{"compound": "trigonal ordered In₀.₅Ga₀.₅N", "space_group": "P3m1", "system": "uniaxial strain ε = -4.5% along [11̄00]", "method": "MACE-MPA-0 (machine-learned potential)", "volume [Å³/atom]": 13.5}
{"compound": "monoclinic FeNiP", "space_group": "Pm", "system": "+2% isotropic strain within the (010) plane", "method": "PET-OMat-S (machine-learned potential)", "volume [Å³/atom]": 11.2}
{"compound": "tetragonal CaPbZr₂O₆", "space_group": "P4/mmm", "method": "LDA", "volume [Å³/atom]": 13.6}
{"compound": "rhombohedral Ta₂MoVC₄", "space_group": "R3̄m", "method": "PET-OMAD-S (machine-learned potential)", "volume [Å³/atom]": 10.2}
{"compound": "CuHfTiAs3", "space_group": "Pmm2", "method": "PET-OMat-S (machine-learned potential)", "volume [Å³/atom]": 17.3}
{"compound": "orthorhombic Ag₃Cu₃Sn₂", "space_group": "Pmm2", "system": "-1.5% isotropic strain within the (100) plane", "method": "PBE", "volume [Å³/atom]": 16.9}
{"compound": "hexagonal V₂RhCo₃", "space_group": "P6₃/mmc", "method": "PBE", "volume [Å³/atom]": 12.3}
{"compound": "hexagonal ScBN₂", "space_group": "P6̄m2", "method": "vdW-DF", "volume [Å³/atom]": 11.7}
{"compound": "tetragonal AgCu", "space_group": "P4/mmm", "system": "uniaxial strain ε = -1.5% along [001]", "method": "LDA", "volume [Å³/atom]": 13.5}
{"compound": "hexagonal Ca₇La", "space_group": "P6̄m2", "system": "-1% isotropic strain within the (0001) plane", "method": "PBEsol", "volume [Å³/atom]": 39.1}
{"compound": "trigonal ordered Cd₀.₂₅Zn₀.₇₅S", "space_group": "P3m1", "system": "+1.5% isotropic strain within the (101̄0) plane", "method": "LDA", "volume [Å³/atom]": 20.6}
{"compound": "Ba2SnZrO6", "space_group": "P4/mmm", "method": "PBEsol", "volume [Å³/atom]": 14.4}